Simulation summary

r2SCAN run on rhombohedral Ta3O (space group R-3c) finished: total magnetic moment per atom = 0.00 Bohr magnetons per atom
r²SCAN+U with independent particles and r²SCAN+U's gap, where absorption reaches 1 per μm run on tetragonal Ti4O5 (space group I4/m) (remark: by direct transitions alone, 0.46 eV above the indirect gap) finished: optical absorption edge taken at α = 1 μm⁻¹ = 1.03 eV
r2SCAN run on β-beryllia finished: lattice contribution to the thermal conductivity along a at 300 K (Boltzmann transport, r2SCAN functional) = 160.80 W m-1 K-1, lattice thermal conductivity along the b axis at 300 K (BTE, r2SCAN) = 160.80 W m-1 K-1, lattice thermal conductivity κ_L in the c direction at 300 K from the phonon BTE with the r2SCAN functional = 296.65 W m-1 K-1, phonon MFP at 50% of cumulative κ_L at 300 K from the Boltzmann transport equation with r2SCAN = 106.7 nm, average LTC at 300 K excluding isotope scattering, from r2SCAN Boltzmann transport calculations = 207.76 W m-1 K-1, τ_4ph⁻¹/τ_tot⁻¹ for heat-carrying modes (r2SCAN-BTE, T = 300 K) = 4.3 % [lab value: BeO (P63mc): thermal conductivity 2.5 W/(cm K) (approximate); BeO (bromellite, P63mc): thermal conductivity 370 W/(m K) (in the basal plane)]
PBEsol run on rhombohedral ScTi2W3C6 (space group R3m) finished: total magnetic moment per atom = 0.00 Bohr magnetons per atom